Simulation summary

Task: estimate the r²SCAN+rVV10 result for monoclinic Cu2TiTe3 (C2/m, no. 12) (wavelength: 500, thickness: 10).
Answer: solar absorptance of a flat surface 58 %, visible light transmission (VLT) at 10 nm film thickness 31 %, width of the photon-energy interval showing hyperbolic behaviour 0.00 eV and ΔR between polarizations at 500 nm 4 points

Q: What does Boltzmann equation in r²SCAN give for SrLu2O4 (Cmcm)?
A: The r2SCAN BTE coherent share of κ_lat at room temperature is 3.70 %, the ratio of κL in the most conductive direction to that in the least conductive at room temperature (Boltzmann transport, r²SCAN) is 1.96, the lattice thermal conductivity along the least conductive direction at room temperature (BTE, r2SCAN) is 6.34 W/(m·K), the average frequency-normalised phonon broadening at room temperature at the r2SCAN level is 1.9 % and the average lattice thermal conductivity at room temperature from the Boltzmann transport equation with r2SCAN is 8.91 W/(m·K).

Q: What does HSE give for monoclinic Rb2Hg(TeO3)2 (C2/m, no. 12)?
A: The theoretical VBM–CBM gap is 4.2 eV.

Task: estimate the GGA-PBEsol result for orthorhombic Nb5Ge4(0 1 1) surface (Pnma, no. 62).
Answer: E_surf 1.8 J/m^2

Task: estimate the r²SCAN result for tetragonal ordered Cd0.8Zn0.2Te(2 1 0) surface (I-4, no. 82).
Answer: E_surf 0.3 J/m^2

Task: estimate the B3LYP result for BaZnO2 (P3121).
Answer: optical permittivity ε_opt 3.59, lowest Γ-point optical vibrational wavenumber 69 cm^-1 and highest optical phonon frequency for q → 0 including the nonanalytic term 604 cm^-1

Q: What does r²SCAN give for orthorhombic Er3RuC4(1 1 2) surface (Immm, no. 71)?
A: The E_surf is 1.4 J/m^2.

Q: What does PBEsol, from the optical spectrum give for Ti5Al3C (P63/mcm) (wavelength: 633, thickness: 10)?
A: The Drude plasma energy ħω_p is 3.26 eV.

Q: What does vdW-DF3-opt2 give for trigonal NbTeSe (P3m1, no. 156)?
A: The mass per unit volume is 6.81 g/cm³, the formation energy with respect to competing phases is 41 meV/atom and the DOS at the Fermi level is 1.18 per eV per atom.

Task: estimate the r²SCAN+rVV10 result for cubic MnNi6As (Fm-3m, no. 225).
Answer: width of the photon-energy interval showing hyperbolic behaviour 0.00 eV, CIE 1976 a,b chroma 2, CIELAB L* 82, a* (CIE 1976 L*a*b*) -1, b* (yellowness/blueness) 1 and lowest of the three principal plasma energies 3.80 eV

Q: What does AMSET (on HSE06's bands) give for monoclinic InSb3Se6 (P2_1/m, no. 11)?
A: The μe in the photodiode is 122.3 cm²/(V s) and the hole drift mobility in the photodiode is 38.8 cm²/(V s).

Task: estimate the r²SCAN result for CdSiP2 chalcopyrite.
Answer: mean atomic volume 21 Å³ per atom

Q: What does Boltzmann equation in r²SCAN give for trigonal Y2O2S?
A: The r2SCAN BTE coherent share of κ_lat at room temperature is 0.78 %, the ratio of κL in the most conductive direction to that in the least conductive at room temperature (Boltzmann transport, r²SCAN) is 1.40, the lattice thermal conductivity along the least conductive direction at room temperature (BTE, r2SCAN) is 12.54 W/(m·K), the average frequency-normalised phonon broadening at room temperature at the r2SCAN level is 1.1 % and the average lattice thermal conductivity at room temperature from the Boltzmann transport equation with r2SCAN is 15.86 W/(m·K).

Task: estimate the the Boltzmann equation for a metal (r²SCAN, scaled by Ziman's formula, with PBEsol's spin-orbit correction) result for TiTa6W5 (Immm).
Answer: phonon-limited resistivity at 77 K from the Ziman formula (r2SCAN, including any spin-orbit correction) 2.31 micro-ohm cm

Q: What does HSE give for orthorhombic Al4CO4 (Cmc2_1, no. 36)?
A: The theoretical VBM–CBM gap is 5.2 eV.

Q: What does r²SCAN give for cubic Ca3Co4Si4 (I-43m, no. 217)?
A: The heat of formation is -0.5 eV atom⁻¹.